Computed values

- V3CrPt12 [Im-3m]: DFT (PBEsol) density of electronic states g(E) within roughly 0.4 eV on either side of the Fermi level 0.982 states/eV per atom, spin polarization P close to the Fermi level 58.49 %, largest single-site spin moment (m_max) 3.067 μ_B, magnetocrystalline anisotropy energy (MAE, easy axis positive) 0.000 meV/atom, MCA energy density (+ easy axis, − easy plane) 0.000 MJ/m³, atomic orbital magnetic moment (most magnetic element) 0.087 μ_B
- ZrWN [P4/nmm, #129], neutral vacancy on the Zr sublattice, periodic cell with 24 atoms: r2SCAN meta-GGA density of electronic states g(E) within roughly 0.4 eV on either side of the Fermi level 0.743 states/eV per atom
- Ta5Si3 [Fmmm, #69], Pb on the Ta site (11-fold site), 1 out of 20: HISS density of electronic states g(E) within roughly 0.4 eV on either side of the Fermi level 0.295 states/eV per atom
- Y5Sn3 [P63/mcm, #193], Lu on the Y site (15-fold site), 1 out of 20: r2SCAN meta-GGA density of electronic states g(E) within roughly 0.4 eV on either side of the Fermi level 0.575 states/eV per atom
- HfZrCN [P4mm], neutral N-on-C antisite (next to 4 Hf and 2 Zr), 48-atom cell: HSEsol density of electronic states g(E) within roughly 0.4 eV on either side of the Fermi level 0.199 states/eV per atom
- Mn6Co2Al7Ge [P4mm, #99], far configuration: r2SCAN meta-GGA density of electronic states g(E) within roughly 0.4 eV on either side of the Fermi level 0.457 states/eV per atom, spin polarization P close to the Fermi level -21.25 %, net spin magnetization integrated over the cell 31.72 μ_B, largest single-site spin moment (m_max) 2.909 μ_B, pair interaction energy (negative = attractive) 0.064 eV
- Ag5Al2 [P-1], In substituting for Al, 1 in 8: DFT (PBEsol) density of electronic states g(E) within roughly 0.4 eV on either side of the Fermi level 0.275 states/eV per atom
- Ge5Si2C9 [Pm, #6], Li on the Si site (next to 1 C), Li doping level: 12.5%: GFN1-xTB (tight binding) (remark: doubtful: it relaxed to a cell whose proportions differ from the given one's by over 8%) density of electronic states g(E) within roughly 0.4 eV on either side of the Fermi level 0.199 states/eV per atom
- ordered Cs0.75K0.25HfTe2 [R3m, #160]: DFT (PBEsol) density of electronic states g(E) within roughly 0.4 eV on either side of the Fermi level 0.452 states/eV per atom, energy relative to the composition-weighted average of KHfTe2 and CsHfTe2 in their R3m forms 6.267 meV/atom
- mcbirneyite (Cu3V2O8), Ta on the vanadium site, 1 out of 4: DFT (PBEsol) density of electronic states g(E) within roughly 0.4 eV on either side of the Fermi level 0.246 states/eV per atom, spin polarization P close to the Fermi level -23.20 %, net spin magnetization integrated over the cell 3.923 μ_B, largest single-site spin moment (m_max) 0.588 μ_B
- Sc3AuIn2 [P4/mmm], Zn substituting for In, 1 in 8: WC density of electronic states g(E) within roughly 0.4 eV on either side of the Fermi level 0.848 states/eV per atom
- VSn2NbS8 [P2/m, #10]: DFT-LDA density of electronic states g(E) within roughly 0.4 eV on either side of the Fermi level 0.350 states/eV per atom, spin polarization P close to the Fermi level 45.66 %, largest single-site spin moment (m_max) 1.325 μ_B